{"formula": "tetragonal ordered GaAs0.8Sb0.2", "sg": "I-4", "xc": "r2SCAN+rVV10", "remark": "doubtful: it includes the strain energy of another functional's geometry", "formation enthalpy [eV atom⁻¹]": -0.4}
{"formula": "Cd6Te5Se", "sg": "P31m", "xc": "PBEsol", "formation enthalpy [eV atom⁻¹]": -0.4}
{"formula": "WRu2Ag", "sg": "Cmcm", "xc": "r2SCAN+SOC", "formation enthalpy [eV atom⁻¹]": 0.4}
{"formula": "tetragonal Sc4ZnZr", "sg": "P4/mmm", "xc": "TPSS", "remark": "doubtful: it includes the strain energy of another functional's geometry", "formation enthalpy [eV atom⁻¹]": -0.1}
{"formula": "monoclinic Al2In", "sg": "C2/m", "xc": "PET-OMat-S (machine-learned potential)", "formation enthalpy [eV atom⁻¹]": 0.2}
{"formula": "rhombohedral Ga5N2PSb2", "sg": "R3m", "xc": "WC", "remark": "doubtful: it includes the strain energy of another functional's geometry", "formation enthalpy [eV atom⁻¹]": 0.0}
{"formula": "WMo", "sg": "P21/m", "xc": "PBEsol", "formation enthalpy [eV atom⁻¹]": 0.0}
{"formula": "monoclinic N3VW2", "sg": "Cm", "xc": "AM05", "remark": "doubtful: it includes the strain energy of another functional's geometry", "formation enthalpy [eV atom⁻¹]": -0.8}
{"formula": "monoclinic ordered Ga1.5Al0.5Se0.5Te0.5S2", "sg": "Cm", "xc": "r2SCAN", "formation enthalpy [eV atom⁻¹]": -0.8}
{"formula": "RhIr2Al4", "sg": "R-3m", "xc": "HSE06", "formation enthalpy [eV atom⁻¹]": -1.1}
{"formula": "cubic IrMgMnZr", "sg": "F-43m", "xc": "MS2", "remark": "doubtful: it includes the strain energy of another functional's geometry", "formation enthalpy [eV atom⁻¹]": -0.3}
{"formula": "rhombohedral GaGeZn2", "sg": "R3m", "xc": "r2SCAN", "formation enthalpy [eV atom⁻¹]": 0.2}
{"formula": "hexagonal Al3CuSn2Zr3", "sg": "P-62m", "xc": "OFR2", "remark": "doubtful: it includes the strain energy of another functional's geometry", "formation enthalpy [eV atom⁻¹]": -0.5}
{"formula": "In5AlSb4As2", "sg": "P3m1", "xc": "r2SCAN+D3(BJ)", "formation enthalpy [eV atom⁻¹]": -0.2}
{"formula": "perovskite AlCTi3", "xc": "LAK", "formation enthalpy [eV atom⁻¹]": -0.6}
{"formula": "monoclinic Ge3Pt2Zr", "sg": "Pm", "xc": "LDA", "remark": "doubtful: it includes the strain energy of another functional's geometry", "formation enthalpy [eV atom⁻¹]": -0.3}
{"formula": "tetragonal GeMnRb2S4", "sg": "I-42m", "xc": "PBEsol", "formation enthalpy [eV atom⁻¹]": -0.8}
{"formula": "orthorhombic AuGeLaZn2", "sg": "Imm2", "xc": "HSE06", "remark": "doubtful: it includes the strain energy of another functional's geometry", "formation enthalpy [eV atom⁻¹]": -0.6}
{"formula": "rhombohedral AsHSr", "sg": "R3m", "xc": "WC", "formation enthalpy [eV atom⁻¹]": -0.7}
{"formula": "hexagonal BaPbSe2", "sg": "P63/mmc", "xc": "SG4", "formation enthalpy [eV atom⁻¹]": -1.2}
{"formula": "PtCu2", "sg": "Fm-3m", "xc": "MACE-MPA-0 (machine-learned potential)", "formation enthalpy [eV atom⁻¹]": 0.3}
{"formula": "monoclinic ordered SrBr0.25Cl1.75", "sg": "Pm", "xc": "WC", "remark": "doubtful: it includes the strain energy of another functional's geometry", "formation enthalpy [eV atom⁻¹]": -2.5}
{"formula": "orthorhombic Ca4F4SeTe", "sg": "Cmmm", "xc": "r2SCAN", "formation enthalpy [eV atom⁻¹]": -3.3}
{"formula": "Ga4CO4", "sg": "Cmc21", "xc": "r2SCAN+D4", "remark": "doubtful: it includes the strain energy of another functional's geometry", "formation enthalpy [eV atom⁻¹]": -1.5}
{"formula": "orthorhombic ordered LaCo2Sb0.5As1.5", "sg": "Amm2", "xc": "PBEsol", "formation enthalpy [eV atom⁻¹]": -0.7}
{"formula": "tetragonal Pt2RhZn4", "sg": "I4/mmm", "xc": "PET-OMat-S (machine-learned potential)", "remark": "doubtful: it relaxed to a cell whose proportions differ from the given one's by over 8%", "formation enthalpy [eV atom⁻¹]": -0.5}
{"formula": "Mo2IrCuAl2", "sg": "F222", "xc": "PET-OMAD-S (machine-learned potential)", "formation enthalpy [eV atom⁻¹]": -0.2}
{"formula": "tetragonal Bi2GeMg", "sg": "I-42d", "xc": "MACE-MPA-0 (machine-learned potential)", "formation enthalpy [eV atom⁻¹]": 0.1}
{"formula": "monoclinic InN3Sc2", "sg": "P21/m", "xc": "PET-OMAD-S (machine-learned potential)", "formation enthalpy [eV atom⁻¹]": -1.3}
{"formula": "monoclinic AlIn2N4Y", "sg": "Pm", "xc": "PBEsol", "formation enthalpy [eV atom⁻¹]": -0.7}
{"formula": "monoclinic Lu6N3OS2", "sg": "C2/m", "xc": "SevenNet-l3i5 (machine-learned potential)", "formation enthalpy [eV atom⁻¹]": -2.0}
{"formula": "uzonite (tetraarsenic pentasulfide)", "xc": "MS0", "remark": "doubtful: it includes the strain energy of another functional's geometry", "formation enthalpy [eV atom⁻¹]": -0.1}